First-principles data

Au4Al [Cmmm] / r2SCAN / Au 5d partial density of states at the Fermi level per eV per Au atom: 0.075 / Al 3p partial density of states at the Fermi level per eV per Al atom: 0.38
Pr₃Si₂ [P4/mbm, No. 127] / r2SCAN / Pr 5d partial density of states at the Fermi level per eV per Pr atom: 0.93 / Si 3p partial density of states at the Fermi level per eV per Si atom: 0.22
Ca₃Ni₆PtB₂ [R-3m, No. 166] / r2SCAN / Ca 3d partial density of states at the Fermi level per eV per Ca atom: 0.12 / Ni 3d partial density of states at the Fermi level per eV per Ni atom: 0.15 / Pt 5d partial density of states at the Fermi level per eV per Pt atom: 0.092 / B 2p partial density of states at the Fermi level per eV per B atom: 0.17
W2CoP3 [C2/m] / r2SCAN / W 5d partial density of states at the Fermi level per eV per W atom: 0.61 / Co 3d partial density of states at the Fermi level per eV per Co atom: 0.72 / P 3p partial density of states at the Fermi level per eV per P atom: 0.14
NH₄Te₂ [I-42m, No. 121] / r²SCAN+rVV10 / N 2p partial density of states at the Fermi level per eV per N atom: 0.002 / H 1s partial density of states at the Fermi level per eV per H atom: 0.001 / Te 5s partial density of states at the Fermi level per eV per Te atom: 0.024 / Te 5p partial density of states at the Fermi level per eV per Te atom: 0.39
Cu3Au2 [C2/m] / r2SCAN / Cu 3d partial density of states at the Fermi level per eV per Cu atom: 0.10 / Au 5d partial density of states at the Fermi level per eV per Au atom: 0.077
Ca₃In₄Al₂ [C2/m, No. 12] / r2SCAN / Ca 3d partial density of states at the Fermi level per eV per Ca atom: 0.44 / In 5s partial density of states at the Fermi level per eV per In atom: 0.038 / In 5p partial density of states at the Fermi level per eV per In atom: 0.41 / Al 3p partial density of states at the Fermi level per eV per Al atom: 0.19
Sr₂Zn₅Sn₃ [P4mm, No. 99] / r2SCAN / Sr 4d partial density of states at the Fermi level per eV per Sr atom: 0.30 / Zn 3d partial density of states at the Fermi level per eV per Zn atom: 0.008 / Sn 5s partial density of states at the Fermi level per eV per Sn atom: 0.021 / Sn 5p partial density of states at the Fermi level per eV per Sn atom: 0.35
Pt3Ag2 [I4/mmm] / r2SCAN / Pt 5d partial density of states at the Fermi level per eV per Pt atom: 1.37 / Ag 4d partial density of states at the Fermi level per eV per Ag atom: 0.070
Cu2Zn [Cmmm] / r2SCAN / Cu 3d partial density of states at the Fermi level per eV per Cu atom: 0.082 / Zn 3d partial density of states at the Fermi level per eV per Zn atom: 0.007
HfTiMnRh [F-43m] / r2SCAN / Hf 5d partial density of states at the Fermi level per eV per Hf atom: 0.15 / Ti 3d partial density of states at the Fermi level per eV per Ti atom: 0.26 / Mn 3d partial density of states at the Fermi level per eV per Mn atom: 0.20 / Rh 4d partial density of states at the Fermi level per eV per Rh atom: 0.19
Nb₅Rh₄Au [P4/mmm, No. 123] / r2SCAN / Nb 4d partial density of states at the Fermi level per eV per Nb atom: 1.06 / Rh 4d partial density of states at the Fermi level per eV per Rh atom: 0.42 / Au 5d partial density of states at the Fermi level per eV per Au atom: 0.14